Computed values

At the r²SCAN level, vanadium incorporated on the Ti sublattice in rutile titanium dioxide (P4_2/mnm, tetragonal) (charge +1, atom: O with 1 V at 1.76 Å and 2 Ti at 2.08 to 2.13 Å, 1.8 Å from the defect) shows a ground-state q_Bader(O) of -1.05 e and a change in O Bader charge relative to the perfect crystal of 0.12 e.

According to r²SCAN, C incorporated on the Al sublattice complexed with Ca incorporated on the Al sublattice in alpha-aluminum oxide (R-3c, rhombohedral) (charge 0) has a mean Bader charge on 2 O atoms at 2.9 Å from the defect centre of -1.65 e, an O Bader charge (one atom, 3.2 Å from the defect center) of -1.64 e, an O Bader charge (one atom, 3.4 Å from the defect center) of -1.62 e, a mean Bader charge on 2 O atoms at 3.5 Å from the defect centre of -1.65 e, an Al Bader charge (one atom, 3.7 Å from the defect center) of 2.51 e and an O Bader charge (one atom, 3.7 Å from the defect center) of -1.64 e.

According to r²SCAN, La incorporated on the Zr sublattice complexed with Y incorporated on the Hf sublattice in HZO (Pc, monoclinic) (polar orthorhombic phase, Hf and Zr in alternate (001) planes, charge 0) has an O Bader charge (one atom, 1.3 Å from the defect center) of -1.33 e, an O Bader charge (one atom, 1.6 Å from the defect center) of -1.35 e, an O Bader charge (one atom, 2.6 Å from the defect center) of -1.30 e, an O Bader charge (one atom, 2.8 Å from the defect center) of -1.35 e, an O Bader charge (one atom, 2.9 Å from the defect center) of -1.33 e and an O Bader charge (one atom, 3.0 Å from the defect center) of -1.37 e.

According to r²SCAN on r²SCAN+rVV10 geometries, a surface O atom (bonded to Hf, and to Hf of the adsorbate; 0.6 Å above the adsorbate-free surface's top heavy atom) beside the adsorbed product of the step Hf(NMe2)3* → Hf(NMe2)2* + NMe2* (earlier: Hf(NMe2)4 dissociates at its bond to NMe2) on pristine monoclinic HfO2(-111) (coverage 0.76 per nm²) (remark: the product may have lower forms) has a Bader atomic charge q(O) in the electronic ground state of -1.24 e and a Bader charge on O in the core-hole state, including the charge of the hole of -0.75 e.

According to r²SCAN, Al incorporated on the Ga sublattice complexed with Ca incorporated on the Ga sublattice in monoclinic gallium(III) oxide (charge -1, on the Ga site with 6 O at 1.94 to 2.07 Å, atom: O with 1 Ga at 1.80 Å, 1 Al at 1.82 Å and 1 Ca at 2.21 Å, 1.8 Å from the defect) has a ground-state q_Bader(O) of -1.44 e and a change in O Bader charge relative to the perfect crystal of -0.14 e.

According to r²SCAN on r²SCAN+rVV10 geometries, an O atom (in C4H12NO3Si; bonded to H and O; donating an H bond to O) of the adsorbed product of the step O-SiH2(NEt2)* + O3 → O-SiH(NEt2)(OOOH)* (earlier: SiH2(NEt2)2 binds at O-H and loses NEt2 as HNEt2) on hydroxylated α-cristobalite SiO2(101) (single silanols, 4.9 OH/nm²) (coverage 0.61 per nm²) (remark: the product may have lower forms) has a Bader atomic charge q(O) in the electronic ground state of -0.58 e.

According to r²SCAN, N incorporated on the O sublattice complexed with Sr incorporated on the Zr sublattice in monoclinic zirconium dioxide (P2_1/c, monoclinic) (charge +3, on the O site with 3 Zr at 2.05 to 2.16 Å) has an O Bader charge (one atom, 3.3 Å from the defect center) of -1.37 e, an O Bader charge (one atom, 3.6 Å from the defect center) of -1.33 e, a Zr Bader charge (one atom, 3.6 Å from the defect center) of 2.61 e, a Zr Bader charge (one atom, 3.7 Å from the defect center) of 2.65 e, a mean Bader charge on 2 O atoms at 4.2 Å from the defect centre of -1.28 e and an O Bader charge (one atom, 4.7 Å from the defect center) of -1.34 e.

At the r²SCAN level, Si incorporated on the La sublattice complexed with Zr incorporated on the La sublattice in hexagonal lanthana (charge +2) shows an O Bader charge (one atom, 0.9 Å from the defect center) of -1.54 e, an O Bader charge (one atom, 2.1 Å from the defect center) of -1.55 e, a mean Bader charge on 2 O atoms at 2.6 Å from the defect centre of -1.37 e, an O Bader charge averaged over 2 atoms of the type with the lower signed value among 2 types 2.9 Å from the defect center of -1.55 e, a mean net Bader charge of 2 oxygen atoms located 2.9 Å from the center of the defect (algebraically higher of 2 site types there) of -1.41 e and a mean Bader charge on 2 La atoms at 3.2 Å from the defect centre of 2.10 e.

At the r²SCAN level, Hf incorporated on the Al sublattice complexed with Mg incorporated on the Al sublattice in rhombohedral LAO (R-3c, rhombohedral) (charge 0, atom: O with 1 Mg at 1.95 Å, 1 Hf at 1.98 Å and 4 La at 2.40 to 3.11 Å, 1.9 Å from the defect) shows a ground-state q_Bader(O) of -1.39 e and a change in O Bader charge relative to the perfect crystal of 0.16 e.

According to r²SCAN on r²SCAN+rVV10 geometries, a surface O atom (bonded to 3 Zn; 2.7 Å below the adsorbate-free surface's top heavy atom) beside intact adsorbed SiMe2(NMe2)2 on ZnO(10-10) (wurtzite), fluorinated, 11.9 F per square nanometre (coverage 0.75 per nm²) (remark: the surface is metastable, as it has a lower form; a bond of the surface opens) has a Bader atomic charge q(O) in the electronic ground state of -1.25 e and a Bader charge on O in the core-hole state, including the charge of the hole of -0.77 e.